- TaV5Rh2 in P-4m2, +2% biaxial strain in the (001) plane, other dimensions held: PBEsol energy relative to the unstrained cell 18.11 meV/atom, mean in-plane stress, positive in tension 10.34 GPa